DFT results

SevenNet-l3i5 (machine-learned potential) gives Ca2LaTaO6 [R-3] (remark: without LO-TO splitting) a top zone-centre optical mode of 726 cm-1. PET-MAD-S 1.6 (machine-learned potential) gives Zr2Ge [No. 129] (remark: without LO-TO splitting) a top zone-centre optical mode of 257 cm-1. LDA predicts that CdHgSTe [P3m1] (+1% biaxial strain in the (11-20) plane) (remark: without LO-TO splitting) has a top zone-centre optical mode of 249 cm-1. PET-OMat-S (machine-learned potential) gives Zr4PSe5 [No. 12] (remark: without LO-TO splitting) a top zone-centre optical mode of 385 cm-1. MACE-MPA-0 (machine-learned potential) gives Zr2K2O5 [No. 12] (remark: without LO-TO splitting) a top zone-centre optical mode of 783 cm-1. PET-OMat-S (machine-learned potential) predicts that Ga2NbTi2 [No. 127] (remark: without LO-TO splitting) has a top zone-centre optical mode of 325 cm-1. PET-MAD-S 1.6 (machine-learned potential) gives Ba4SiBr4 [No. 12] (remark: without LO-TO splitting) a top zone-centre optical mode of 228 cm-1. r2SCAN predicts that Ba2TlPCl2 [P-6m2] (-2.25% uniaxial strain along [1-100], other dimensions held) (remark: without LO-TO splitting) has a top zone-centre optical mode of 257 cm-1. Measurements on unstrained Nb2O5 (H, P2/m) find a highest zone-centre phonon of 995 cm⁻¹ (298 K). PBEsol predicts that M-diniobium pentoxide (ε = +2% along [110], all other strain components zero) (remark: without LO-TO splitting) has a top zone-centre optical mode of 980 cm-1. GAM predicts that Hg3STe2 [No. 156] (remark: without LO-TO splitting) has a top zone-centre optical mode of 217 cm-1. optB88-vdW predicts that PtSnS4 [No. 10] (remark: without LO-TO splitting) has a top zone-centre optical mode of 323 cm-1. PET-OMat-S (machine-learned potential) predicts that GaRu2U2 [No. 127] (remark: without LO-TO splitting) has a top zone-centre optical mode of 168 cm-1. PBEsol gives Zn2Ni4HfGe [No. 123] (remark: without LO-TO splitting) a top zone-centre optical mode of 252 cm-1. PBEsol predicts that ZrTiSi [I4/mmm] (remark: without LO-TO splitting) has a top zone-centre optical mode of 346 cm-1. HSE12+SOC gives Mg2CsI5 [No. 5] (remark: without LO-TO splitting) a top zone-centre optical mode of 297 cm-1. HSE06 predicts that CuCo2W [No. 139] (remark: without LO-TO splitting) has a top zone-centre optical mode of 276 cm-1.